the Sc$_{2}$Pt$_{4}$AlGe (010) surface [Amm2, No. 38] (d$_{slab}$ = 3.5 Å) was studied in HSE06, where its theoretical bandgap equals 0.00 eV.

Al$_{2}$Ga$_{3}$N$_{3}$As$_{2}$ [C2, No. 5] was studied in PET-MAD-S 1.6 (machine-learned potential), where its longitudinal wave velocity of the polycrystalline aggregate equals 6.554 km s⁻¹, its polycrystalline transverse sound velocity equals 3.773 km s⁻¹ and its Debye temperature from elastic constants equals 507.2 K.

the NbW (010) surface [Cmmm, No. 65] (d$_{slab}$ = 9.1 Å) was studied in rMS-RPBEl, where its theoretical bandgap equals 0.00 eV.

An atomically thin sheet of ordered PtS$_{0.75}$Se$_{1.25}$ was studied in LDA (remark: doubtful), where its electron affinity equals 4.45 eV.

Within SevenNet-l3i5 (machine-learned potential), the MnAu$_{2}$Ag (100) surface [I$\bar{4}$m2, No. 119] (d$_{slab}$ = 4.0 Å) is found to have a specific surface energy of 0.96 J m-2.

Within PBEsol, Ta$_{5}$VCo$_{10}$ [Immm, No. 71] is found to have an atomic volume of 12.4 Å³/atom.

A neutral Ga monovacancy in a sheet of GaBNP (supercell size: 32 atoms) was studied in HSE06, where its theoretical max. energy gap near E$_{F}$ equals 0.463 eV, its theoretical highest occupied to lowest unoccupied eigenvalue gap equals 0.291 eV and its largest local magnetic moment (spin contribution) equals 0.374 Bohr magnetons.

Within r2SCAN, the KHBr$_{2}$ (100) surface [I4/mcm, No. 140] (d$_{slab}$ = 7.3 Å) is found to have an ionization potential (IP) of 7.27 eV.